## a-InGaZnO$_4$ model prepared by cooling at 270 K/ps, O atom (neighbours Ga at 1.83 Å (which has 4 O), Zn at 1.83 Å (3 O), Zn at 1.94 Å (4 O); 2.72 Å from the defect) at an O vacancy holding one H (charge -1; as H on metal; the missing O was bonded to 1 In, 1 Ga and 2 Zn; nearest metals Ga at 1.9 Å, Zn at 2.4 Å, Zn at 2.5 Å, In at 2.9 Å and Ga at 3.4 Å)
HSE06 ΔSCF on r²SCAN geometries results
remark: not checked against measurements; a learned potential made the glass; it may ionize in a larger cell; metals trap two of the electrons, and in HSE06 such forms are almost never as stable as charge +1; without the cell's charged background, about 0.2 eV higher per unit of positive charge
core-level O 1s binding-energy shift (relative to its element's mean in the defect-free film): 0.44 eV

## SiO$_2$(101) (α-cristobalite, single SiOH: 4.9 nm⁻²), O atom (in C2H6GaO3; bonded to H and O; accepting 2 H bonds from O, donating an H bond to O) of the adsorbed product of the step O-GaMe2* + O3 → O-GaMe(CH2-OOOH)* (earlier: GaMe3 binds at O-H and loses Me as CH4), coverage 0.61 per nm²
HSE06 ΔSCF on r²SCAN+rVV10 geometries results
remark: not checked against measurements; the product may have lower forms
core-level O 1s binding-energy shift (relative to O bonded to O in gaseous O3): -2.86 eV

## amorphous In-Ga oxide (In:Ga = 3:1), O atom (of a hydroxyl; neighbours In at 2.14 Å (which has 5 O), In at 2.21 Å (5 O), In at 2.54 Å (6 O); H at 1.002 Å; 1.0 Å from the defect) at interstitial H (charge -1; as a hydroxyl; nearest metals In at 2.4 Å, In at 2.5 Å, In at 2.6 Å, Ga at 2.9 Å and In at 2.9 Å)
LAK ΔSCF on r²SCAN geometries results
remark: a learned potential made the glass; it may ionize in a larger cell; metals trap two of the electrons, and in HSE06 such forms are almost never as stable as charge +1; without the cell's charged background, about 0.2 eV higher per unit of positive charge
core-level O 1s binding-energy shift (relative to its element's mean in the defect-free film): 0.90 eV